Simulation summary

Calculations on Mg3Zn5O8 (Pmn21) with HSE06 yield a theoretical band gap of 2.9 eV.
Calculations on TiPtSi (F-43m) with HSEsol yield a theoretical band gap of 1.7 eV.
With LDA, we obtain for cubic Ir2Si (Fm-3m) a theoretical band gap of 0.0 eV.
Calculations on cubic BaSrGaNbO6 (F-43m) with PBE0 yield a theoretical band gap of 5.7 eV.